DFT results

BeHgS2 (Pna21), Va_{Hg} center | HSE06 | (2−/2+) defect level above the top of the valence band 0.84 eV | (2−/2+) defect level below the bottom of the conduction band 1.74 eV
stannite copper manganese tin selenide (I-42m), (103) slab, top layer Se, then Mn | r2SCAN | workfunction 5.69 eV
BaBPO5 (P3221), Ge on B's site | r2SCAN with HSE06 band edges (remark: further charges may be stable) | (−/+) defect level above the top of the valence band 3.63 eV | (−/+) defect level below the bottom of the conduction band 3.90 eV
Rh3La4 (I-43d), single aluminum impurity atom | r2SCAN (remark: it replaces La) | solution energy E_sol at solute saturation 0.91 eV | volume change ΔV -14.3 Å³ per solute atom
pentlandite-type PdCo8S8 | r2SCAN | cell volume per atom 14.4 Å³/atom
Al2InSb3 (Cc), Sb_{i} center, growth conditions most conducive to defect formation | r2SCAN+rVV10 with HSE06 band edges (remark: further charges may be stable) | E_form at the VBM (q = +3) 2.47 eV | E_form at the VBM (q = +2) 2.70 eV | E_form at the VBM (q = +1) 3.00 eV | E_form at the VBM (q = 0) 3.31 eV | E_form at the VBM (q = -1) 3.99 eV | E_form at the VBM (q = -2) 6.08 eV
Si2Se (Cmcm) | r2SCAN+rVV10 with HSE06 band edges | p-type pinning energy E_pin(p) − E_VBM -0.97 eV | n-type doping limit below the CBM -1.05 eV
sinoite (disilicon dinitride oxide), (F_{O} + Va_{Si}) complex | PBE0 (remark: the host may rearrange around F_O–v_Si(+1); v_Si can rearrange into a lower defect) | association energy (F_{O}⁺ + Va_{Si}⁰ -> (F_{O}-Va_{Si})⁺, energy cost of separating the pair) 3.47 eV
BeZn3S4 (I-42m), (102) slab, top layer S, then Zn3BeS2, from the bulk band edges | r2SCAN | electron affinity (EA) 3.04 eV
C15H15NO8 (P-1), small electron polaron | r2SCAN+rVV10 | polaron binding energy 0.28 eV | depth of the level below the bottom of the conduction band 0.62 eV | strain energy of the distorted lattice 0.34 eV
GdAl0.25Ga0.75O3 (Pnma), random-alloy phase | r2SCAN | cell volume per atom 11.0 Å³/atom
LuAG (lutetium aluminum garnet) | r2SCAN | shortest Al–O distance 1.76 Å | shortest Lu–O distance 2.28 Å
SiGe, B migration by the interstitial mechanism, ordered zinc-blende, charge -1 | RPA+ on r2SCAN's orbitals | barrier to long-range migration in 3D 0.76 eV
TiTlLi3S4 (P-43m), Va_{S} center | r2SCAN+rVV10 with HSE06 band edges (remark: further charges may be stable) | unpaired-spin count for q = +2 0.00 | unpaired-spin count for q = +1 1 | unpaired-spin count for q = 0 0.00
β-Si3N4 (P63/m), vacancy of Si next to interstitial O | PBE0 (remark: v_Si–O_i(+2) can rearrange into a lower defect; v_Si–O_i can rearrange into a lower defect) | (2+/3+) defect level above the top of the valence band 0.56 eV
strontium magnesium fluoride (SrMgF4) (Cmc21), S_{F} center, 4a site at (0, 0.08, 0.57) | r2SCAN with HSE06 band edges (remark: further charges may be stable) | zero-phonon line for electron capture in charge state 0 4.63 eV | structural relaxation energy after a defect of charge 0 captures an electron 1.72 eV | mean phonon energy ħω for electron capture at q = 0 41 meV | lower-bound Huang-Rhys factor for capture of an electron by the defect with charge 0 41.8 | classical barrier for nonradiative electron capture in the 0 charge state 1.23 eV | peak photon energy emitted if electron capture by the 0 charge state is radiative 2.91 eV
Bi4As3S (Pm), (10-1) slab, top layer 2 Bi, then 2 As | r2SCAN+rVV10 | workfunction 3.99 eV
CdSiAsP (Cc), Va_{Si} center, growth conditions most conducive to defect formation | r2SCAN with HSE06 band edges | E_form at the VBM (q = -3) 6.21 eV | E_form at the VBM (q = -4) 7.67 eV
AlZnIr2Ni2Ti2 (P-4m2), (112) slab, top layer AlZnIr2Ni2Ti2, then AlZnIr2Ni2Ti2 | r2SCAN | direction-averaged surface stress (tensile positive) 2.7 N/m
sphalerite zinc telluride, In_{Zn} center | r2SCAN+rVV10 with HSE06 band edges (remark: further charges may be stable) | (−/+) defect level above the top of the valence band 1.87 eV | (−/+) defect level below the bottom of the conduction band 0.45 eV
LaSb5O12 (R-3m), Va_{La} center | r2SCAN with HSE06 band edges (remark: further charges may be stable) | (3−/0) defect level above the top of the valence band 0.64 eV | (3−/0) defect level below the bottom of the conduction band 4.06 eV
tetragonal STO, diffusion of interstitial lithium, q=+1 | r2SCAN (remark: this method missed its lab check) | barrier to long-range migration in 3D 0.72 eV
MoNbCa2O6 (C2/m), (11-1) slab, top layer CaO, then CaO and, on the other side, top layer O, then NbMoO2 | r2SCAN+U | average surface energy 1.33 J/m² | E − E_VBM of occupied surface states 0.45 eV | empty surface state depth below EC 0.11 eV | mean tensile surface stress averaged over in-plane directions 0.4 N/m
4H-silicon carbide, (P_{Si} + Va_{Si}) complex | HSE06 (remark: P_Si–v_Si can rearrange into a lower defect) | (−/0) defect level above the top of the valence band 1.75 eV | (−/0) defect level below the bottom of the conduction band 1.39 eV | (2−/−) defect level above the top of the valence band 2.32 eV | (2−/−) defect level below the bottom of the conduction band 0.82 eV | (3−/2−) defect level above the top of the valence band 2.73 eV | (3−/2−) defect level below the bottom of the conduction band 0.41 eV
ZnBa2B6O12 (P-1), (001) slab, top layer Zn, then O | r2SCAN | direction-averaged surface stress (tensile positive) 0.4 N/m
Ti6CO3N2 (C2/m), (001) slab, top layer half a plane of N, then Ti, O, Ti and C | r2SCAN | workfunction 3.52 eV
AgBF4 (Pnma), (100) surface, ending in F over Ag | r2SCAN | direction-averaged surface stress (tensile positive) 0.4 N/m
Cu2MgLa2 (P4/mbm), (110) slab, top layer La, then 2 Mg and, on the other side, top layer Cu, then La2Cu2 | r2SCAN | average surface energy 1.03 J/m² | mean tensile surface stress averaged over in-plane directions 0.2 N/m
α-quartz silicon dioxide, diffusion of interstitial fluorine, q=-1 | CCSD(T) embedded in RPA+ (remark: this method missed its lab check) | diffusion barrier along [0 0 1] 0.28 eV
Rh3Y7 (P63mc), single silicon impurity atom | r2SCAN (remark: it replaces Rh; with a chemical potential of -1.79 eV for the replaced atom) | heat of solution with respect to the pure elemental solute -1.49 eV
m-hafnia, (S_{O} + Sr_{Hf}) complex | PBE0 | (0/2+) defect level above the top of the valence band 2.47 eV | (2−/0) defect level above the top of the valence band 3.00 eV
GaMnTi2 (P4/mmm), (100) slab, top layer 2 Ti, then MnGa and, on the other side, top layer MnGa, then 2 Ti | r2SCAN | average surface energy 2.62 J/m² | mean tensile surface stress averaged over in-plane directions 1.7 N/m